{"compound": "Sn3S2Te3Se", "system": "sheet", "method": "PBE+D3", "remark": "doubtful: it includes the strain energy of another functional's geometry", "mixing energy relative to isostructural Sn3S2Se4 and Sn3S2Te4 sheets [meV per atom]": -6.296}